Zr₃Sn, (001) film, ~10 Å thick by HSE06 hybrid DFT => workfunction 4.11 eV
Cs₃MnO₃ [P1, triclinic], neutral V_Cs (5-fold site), 28-atom simulation cell by r2SCAN meta-GGA => total spin moment m_s of the cell 1 μ_B, highest spin moment of any atom 3.185 μ_B